Cr23C6 (Fm-3m): theory against experiment

Lattice constant a: calculated: revPBE+D3 10.42 Å; rev-vdW-DF2 10.49 Å; revPBE 10.59 Å; optB88-vdW 10.53 Å; SCAN 10.59 Å; PBE 10.54 Å; vdW-DF2 10.73 Å; LDA 10.35 Å; RPBE 10.61 Å; r2SCAN 10.66 Å; optB86b-vdW 10.49 Å; BEEF-vdW 10.56 Å; PBE+D3 10.46 Å; PBEsol 10.43 Å | expt.: 10.638 Å (cubic); 10.63 Å (D8_4)
Density: calculated: r2SCAN 6.85 g/cm³; PBEsol 7.42 g/cm³ | expt.: 6.99 g/cm³ (X-ray density); 6.98 g/cm³ (X-ray)
Cohesive energy: calculated: r2SCAN+rVV10 4.5 eV/atom; r2SCAN 4.25 eV/atom | expt.: 5.02 eV per atom (cubic, atomization energy from thermochemical data at 298 K)